We ran r2SCAN on Zr₂CI₂ (P3̄m1) and found that its ratio of the second-greatest to the greatest of the three principal plasma energies is 1, its share of sunlight that a flat surface absorbs is 62 %, its transmittance of daylight through a film 200 nm thick is 3 %, its plasmonic quality −ε1/ε2 at 555 nm is 0.00, its reflectance at 555 nm is 30 % and its contrast of the reflectance between polarisations at 555 nm is 6 points.

We ran r2SCAN on Ca₆FeN₅ (Pnma) and found that its density is 2.99 g/cm³, its energy above competing phases is -14 meV/atom and its cohesive energy is 4.38 eV/atom.

When CuCd2GaTe4 (I-42m) is calculated with HSE06+D3, of the electrons alone, at long wavelengths, the birefringence is 0.003 and the refractive index is 2.845.

We ran r2SCAN on the (311̄) surface of Hf₂Mo₂C₃ (C2/m) and found that its work function is 3.77 eV.